Sr3LaZnRuO8 in Amm2 by DFT (r2SCAN) -> energy separation to the next valence band of the same spin 0.01 eV
GdYFe2O6 in Pmc21 by r²SCAN+U -> energy separation to the next valence band of the same spin 0.01 eV
Fr2KPbF6 in Fm-3m by DFT (r2SCAN) -> energy separation to the next valence band of the same spin 2.92 eV
manganese(III) arsenate in Pnc2 by r²SCAN+U -> energy separation to the next valence band of the same spin 0.12 eV